With rev-vdW-DF2, we obtain for an ordered monolayer of the thiol C11H25NS (R-SH → RS* + ½ H2, R = 11-aminoundecyl) on Mo(110) (clean surface) (3.58 molecules per nm², 1 per cell) (remark: this kind of calculation missed its lab check) a d_SAM (top uncoated-surface atom to top adsorbate atom, excl. H) of 11.7 Å.
Calculations on an ordered monolayer of the alcohol C10H5F17O (R-OH → RO* + H*, R = 1H,1H,2H,2H-perfluorodecyl, H* on a surface anion) on clean rutile GeO₂(110) slab (2.24 molecules per nm², 2 per cell) with rev-vdW-DF2 (remark: this kind of calculation missed its lab check; sensitive to the slab's thickness) yield a d_SAM (top uncoated-surface atom to top adsorbate atom, excl. H) of 10.0 Å.